[LDA on r²SCAN+rVV10 geometries] free-standing (001) slab of polar orthorhombic (Pca21) HfO2 with 6 cation layers, slab at +1.5% equibiaxial strain, polar axis along [001], coverage of 1 OH⁻ (positive face) and 1 H⁺ (negative face) per 27 Å² (remark: not checked against measurements; sensitive to the arrangement of H): vacuum level offset ΔE_vac (positive polar face minus negative polar face) = 0.31 eV
[LDA on r²SCAN+rVV10 geometries] free-standing (101) slab of polar orthorhombic (Pca21) ZrO2 with 8 cation layers, polar axis [001], (1×2) surface cell of 74 Å² with 3 × (OH⁻ adsorbed on the P+ surface, H⁺ on the P− surface) (remark: not checked against measurements; sensitive to the arrangement of H): vacuum level offset ΔE_vac (positive polar face minus negative polar face) = 0.83 eV
[r²SCAN on r²SCAN+rVV10 geometries] a free-standing (011) film of 8 cation layers cut from polar orthorhombic (Pca21) Hf0.5Zr0.5O2, polar axis c, Hf and Zr in alternate planes, with 1 NH3 taken up on each face per 37 Å² cell (remark: not checked against measurements; it may have no barrier to the lower form; sensitive to the arrangement of H; only metastable): vacuum level offset ΔE_vac (positive polar face minus negative polar face) = -2.07 eV